bare Pt(111), ordered monolayer of the phosphonic acid C6H7O3P (R-PO(OH)2 → RPO3H* + ½ H2, R = phenyl), 3.75 molecules per nm², 1 per cell by rev-vdW-DF2 (remark: this kind of calculation missed its lab check; such changes were mostly too negative) → WF shift vs. uncoated substrate -1.96 eV
bare (10-10) surface of GaN, ordered monolayer of the phosphonic acid C11H25O4P (R-PO(OH)2 → RPO3H* + H*, R = 11-hydroxyundecyl, H* on a surface anion), 3.04 molecules per square nanometre, with 1 in the computational cell by optB88-vdW on rev-vdW-DF2 geometries (remark: this kind of calculation missed its lab check; such changes were mostly too negative; protons moved, so the layer isn't quite the equation's product) → coating-induced vacuum level shift without band bending 0.60 eV